First-principles data

cubic TaNiSi [F-43m, no. 216], +2% biaxial strain in (001), no Poisson relaxation by DFT-PBEsol → density of states N(E) averaged over approximately EF ± 0.2 eV 0.769 states/eV per atom, Fermi-surface average of vF 3.692 10⁵ m/s, direction-averaged ωp 4.576 eV, ωp (basal plane) 4.552 eV, Drude plasma energy ħω_p along the c axis 4.625 eV, directionally averaged resistivity–mean free path product 9.413 10⁻¹⁶ Ω m²